{"compound": "ordered Ge0.125Si0.875", "space_group": "P-43m", "method": "r2SCAN", "κph,a (300 K, r2SCAN BTE) [W/(m K)]": 68.64, "lattice contribution to the thermal conductivity along b at 300 K (Boltzmann transport, r2SCAN meta-GGA) [W/(m K)]": 68.64, "lattice thermal conductivity along [001] at 300 K obtained by solving the BTE with r2SCAN force constants [W/(m K)]": 68.64, "cutoff MFP giving half of the total lattice thermal conductivity at 300 K by the BTE with the r2SCAN meta-GGA [nm]": 333.8, "isotope-pure κph at T = 300 K, averaged over directions (BTE, r2SCAN) [W/(m K)]": 76.44, "τ_4ph⁻¹/τ_tot⁻¹ for heat-carrying modes (r2SCAN-BTE, T = 300 K) [%]": 5.1}